| Formula | Space group | Case | Theory | Volume [Å³ per atom] |
|---|---|---|---|---|
| WMoSTe3 | P3m1 | - | rev-vdW-DF2 | 23.3 |
| KSrFe4As4 | C2/m | +1% uniaxial strain along [001] | LAK | 19.3 |
| HfNiSi4 | R-3m | - | PBE | 15.7 |
| CaFe2HfO6 | R32 | at 3 GPa | SevenNet-0 (machine-learned potential) | 11.2 |